Ir2 Ni1 Ru1 Si8 (space group Cmmm), substitutional Zn impurity at the Ir site, 1 out of 4 by PET-OMAD-S (machine-learned potential) -> energy of substitution 2.7 eV